Compound	Space group	Functional	E_f [eV per atom]
NaLiFe2O4	Cm	r2SCAN+U	-1.83
orthorhombic CaYMnGe2	No. 63	DFT-r2SCAN	-0.72
rhombohedral LiSmS2	No. 166	DFT-r2SCAN	-2.08
trigonal Ca5Ni13Ga2	No. 164	r2SCAN+rVV10	-0.14
cubic KCoCrF6	No. 216	DFT-r2SCAN	-2.83
hexagonal ZrPCl	No. 186	DFT-PBE	-1.17
CuAlCl4	P-42c	DFT-PBE	-1.21
monoclinic Na2CdO2	No. 15	DFT-r2SCAN	-1.35
monoclinic SrAlBO4	No. 9	DFT-PBE	-2.84
cubic CaRhSi	No. 198	DFT-r2SCAN	-0.78
hexagonal HfMnSb	No. 194	DFT-r2SCAN	-0.28
trigonal LiCaInF6	No. 163	DFT-r2SCAN	-3.36
orthorhombic V3CAs	No. 62	DFT (LDA)	-0.61
KTl2ScF6	Fm-3m	DFT-HSE06	-2.98
cubic SrPo (strontium polonide)	No. 225	DFT-PBE	-1.49
rhombohedral NaCrTc2O6	No. 146	r2SCAN+U	-1.92
UFeGa	P-62m	DFT-r2SCAN	-0.13
cubic Ca7Mg	No. 225	DFT-r2SCAN	0.02
rhombohedral ZnMnBr4	No. 166	r2SCAN+U+rVV10	-1.11
trigonal YbMnZnSb2	No. 156	DFT-r2SCAN	-0.58
double perovskite Ba2CaReO6	No. 225	DFT-PBE	-2.53
orthorhombic BaFe2OSe2	No. 59	DFT-r2SCAN	-1.40
rhombohedral IrB3S3	No. 160	DFT-r2SCAN	-0.35
tetragonal AgHg2AlSe4	No. 121	r2SCAN+rVV10	-0.47